Computed values

MoPt2-type WPt2, r2SCAN structure, axes a < b < c; HSE06 + Boltzmann transport with a constant mean free path (remark: the same calculation in r2SCAN missed its lab check; so anisotropic that a polycrystal's value can lie far from the mean); ordinary weak-field Hall coefficient at 295 K (negative if electron-like) (field along a): 1.98 ×10⁻¹⁰ m³/C; ordinary weak-field Hall coefficient at 295 K (negative if electron-like) (field along b): 0.310 ×10⁻¹⁰ m³/C; ordinary weak-field Hall coefficient at 295 K (negative if electron-like) (field along c): 1.43 ×10⁻¹⁰ m³/C; ordinary weak-field Hall coefficient at 295 K (negative if electron-like) (averaged over directions): 1.24 ×10⁻¹⁰ m³/C
NiP in Pbca, r2SCAN structure, axes a < c < b; HSE06 + Boltzmann transport with a constant mean free path (remark: the same calculation in r2SCAN missed its lab check; the mean Hall coefficient's sign depends on the scattering that is assumed); ordinary weak-field Hall coefficient at 295 K (negative if electron-like) (field along a): 5.97 ×10⁻¹⁰ m³/C; ordinary weak-field Hall coefficient at 295 K (negative if electron-like) (field along b): -1.76 ×10⁻¹⁰ m³/C; ordinary weak-field Hall coefficient at 295 K (negative if electron-like) (field along c): -9.93 ×10⁻¹⁰ m³/C; ordinary weak-field Hall coefficient at 295 K (negative if electron-like) (averaged over directions): -1.91 ×10⁻¹⁰ m³/C
half-Heusler HfRuSb; RPBE + Boltzmann transport with electron-phonon scattering (remark: the same calculation in r2SCAN missed its lab check on Hall coefficients for a constant mean free path); ordinary weak-field Hall coefficient at 295 K (negative if electron-like): 2.59 ×10⁻¹⁰ m³/C; phonon-limited Hall mobility at 295 K: 4.9 cm²/(V s)
Na3Pt4Ge4 in I-43m, cubic, r2SCAN structure; HSE06 + Boltzmann transport with a constant mean free path (remark: the same calculation in r2SCAN missed its lab check); ordinary weak-field Hall coefficient at 295 K (negative if electron-like): 3.17 ×10⁻¹⁰ m³/C
BaAu2Sb2 in P21/m, monoclinic, r2SCAN structure, axes b < a < c; r2SCAN + Boltzmann transport with a constant relaxation time (remark: this method missed its lab check on Hall coefficients for a constant mean free path; without dispersion, so weakly bound layers or chains may lie too far apart; so anisotropic that a polycrystal's value can lie far from the mean); ordinary weak-field Hall coefficient at 295 K (negative if electron-like) (averaged over directions): 5.34 ×10⁻¹⁰ m³/C
La3Pd4Zn4 in Immm, orthorhombic, r2SCAN structure, axes a < b < c; LAK + Boltzmann transport with a constant mean free path (remark: the same calculation in r2SCAN missed its lab check); ordinary weak-field Hall coefficient at 295 K (negative if electron-like) (field along a): -3.93 ×10⁻¹⁰ m³/C; ordinary weak-field Hall coefficient at 295 K (negative if electron-like) (field along b): 0.007 ×10⁻¹⁰ m³/C; ordinary weak-field Hall coefficient at 295 K (negative if electron-like) (field along c): -1.69 ×10⁻¹⁰ m³/C; ordinary weak-field Hall coefficient at 295 K (negative if electron-like) (averaged over directions): -1.87 ×10⁻¹⁰ m³/C
KNi2In9 in P6/mmm, hexagonal, r2SCAN structure; r2SCAN + Boltzmann transport with a constant relaxation time (remark: this method missed its lab check on Hall coefficients for a constant mean free path; a component's sign depends on the scattering that is assumed); ordinary weak-field Hall coefficient at 295 K (negative if electron-like) (field along a): 4.71 ×10⁻¹⁰ m³/C; ordinary weak-field Hall coefficient at 295 K (negative if electron-like) (field along c): 7.94 ×10⁻¹⁰ m³/C; ordinary weak-field Hall coefficient at 295 K (negative if electron-like) (averaged over directions): 5.79 ×10⁻¹⁰ m³/C
ZrCuGa in P63/mmc, hexagonal, r2SCAN structure; r2SCAN + SOC + Boltzmann transport with a constant relaxation time (remark: the same calculation in r2SCAN missed its lab check on Hall coefficients for a constant mean free path; the lattice has imaginary phonons at 295 K in one or more functionals); ordinary weak-field Hall coefficient at 295 K (negative if electron-like) (field along a): 0.269 ×10⁻¹⁰ m³/C; ordinary weak-field Hall coefficient at 295 K (negative if electron-like) (field along c): 5.86 ×10⁻¹⁰ m³/C; ordinary weak-field Hall coefficient at 295 K (negative if electron-like) (averaged over directions): 2.13 ×10⁻¹⁰ m³/C
NiTe in R-3m, r2SCAN structure; HSE06 + Boltzmann transport with a constant mean free path (remark: the same calculation in r2SCAN missed its lab check; without dispersion, so weakly bound layers or chains may lie too far apart); ordinary weak-field Hall coefficient at 295 K (negative if electron-like) (field along a): 1.56 ×10⁻¹⁰ m³/C; ordinary weak-field Hall coefficient at 295 K (negative if electron-like) (field along c): 2.45 ×10⁻¹⁰ m³/C; ordinary weak-field Hall coefficient at 295 K (negative if electron-like) (averaged over directions): 1.85 ×10⁻¹⁰ m³/C
AuCu3-type YIn3 in Pm-3m, cubic; r2SCAN + Boltzmann transport with electron-phonon scattering (remark: this method missed its lab check on Hall coefficients for a constant mean free path); ordinary weak-field Hall coefficient at 295 K (negative if electron-like): -3.39 ×10⁻¹⁰ m³/C; phonon-limited Hall mobility at 295 K: 25 cm²/(V s)
beta-Sr2GeN2, r2SCAN structure, axes a < b < c; PBEsol + Boltzmann transport with a constant relaxation time (remark: the same calculation in r2SCAN missed its lab check on Hall coefficients for a constant mean free path; its Fermi surface is small, so slight doping could change this greatly; the mean Hall coefficient's sign depends on the scattering that is assumed; so anisotropic that a polycrystal's value can lie far from the mean); ordinary weak-field Hall coefficient at 295 K (negative if electron-like) (field along a): 145 ×10⁻¹⁰ m³/C; ordinary weak-field Hall coefficient at 295 K (negative if electron-like) (field along b): 46.6 ×10⁻¹⁰ m³/C; ordinary weak-field Hall coefficient at 295 K (negative if electron-like) (field along c): -327 ×10⁻¹⁰ m³/C; ordinary weak-field Hall coefficient at 295 K (negative if electron-like) (averaged over directions): -45.0 ×10⁻¹⁰ m³/C
LuRhGe in Pnma, r2SCAN structure, axes b < a < c; r2SCAN + SOC + Boltzmann transport with a constant mean free path (remark: the same calculation in r2SCAN missed its lab check); ordinary weak-field Hall coefficient at 295 K (negative if electron-like) (field along a): 3.46 ×10⁻¹⁰ m³/C; ordinary weak-field Hall coefficient at 295 K (negative if electron-like) (field along b): 2.53 ×10⁻¹⁰ m³/C; ordinary weak-field Hall coefficient at 295 K (negative if electron-like) (field along c): -5.40 ×10⁻¹⁰ m³/C; ordinary weak-field Hall coefficient at 295 K (negative if electron-like) (averaged over directions): 0.197 ×10⁻¹⁰ m³/C
HfGa2 in I41/amd, tetragonal, r2SCAN structure; HSE06 + Boltzmann transport with a constant mean free path (remark: the same calculation in r2SCAN missed its lab check; a component's sign depends on the scattering that is assumed); ordinary weak-field Hall coefficient at 295 K (negative if electron-like) (field along a): 0.369 ×10⁻¹⁰ m³/C; ordinary weak-field Hall coefficient at 295 K (negative if electron-like) (field along c): -0.975 ×10⁻¹⁰ m³/C; ordinary weak-field Hall coefficient at 295 K (negative if electron-like) (averaged over directions): -0.079 ×10⁻¹⁰ m³/C
D019 MgCd3 in P63/mmc, r2SCAN structure; HSE06 + Boltzmann transport with a constant mean free path (remark: the same calculation in r2SCAN missed its lab check); ordinary weak-field Hall coefficient at 295 K (negative if electron-like) (field along a): 1.54 ×10⁻¹⁰ m³/C; ordinary weak-field Hall coefficient at 295 K (negative if electron-like) (field along c): 0.533 ×10⁻¹⁰ m³/C; ordinary weak-field Hall coefficient at 295 K (negative if electron-like) (averaged over directions): 1.20 ×10⁻¹⁰ m³/C
Ba4Bi3 in I-43d, cubic, r2SCAN structure; r2SCAN + SOC + Boltzmann transport with a constant relaxation time (remark: the same calculation in r2SCAN missed its lab check on Hall coefficients for a constant mean free path; without dispersion, so weakly bound layers or chains may lie too far apart); ordinary weak-field Hall coefficient at 295 K (negative if electron-like): 64.6 ×10⁻¹⁰ m³/C
Heusler LuNi2Sn in Fm-3m, r2SCAN structure; HSE06 + Boltzmann transport with a constant relaxation time (remark: the same calculation in r2SCAN missed its lab check on Hall coefficients for a constant mean free path); ordinary weak-field Hall coefficient at 295 K (negative if electron-like): 3.83 ×10⁻¹⁰ m³/C